Computed values

Formula  Space group  Case  Theory  Result
AgNiO2  -  (001) surface slab, slab thickness of about 7 Å, indexed in the ordered cell, Ag atoms nearest the surface replaced with Cu  HSE  total magnetic moment per atom 0.2 μB per atom
HNiOCl  Cm  Au-for-Ni substitution (Au_Ni), 1 of 9 replaced  r²SCAN  net spin magnetization integrated over the cell 17 μ_B; maximum local spin moment 1.630 μ_B